Calculated properties

| Compound | Symmetry | Theory | Remark | Energy with respect to the hexagonal close-packed structure [meV per atom] |
|---|---|---|---|---|
| Co | Im-3m | MEAM (force field) | - | 47.30 |
| cubic Ru | Im-3m | AM05 | doubtful: it includes the strain energy of another functional's geometry | 667.7 |
| Al | Im-3m | EAM (force field) | - | 33.97 |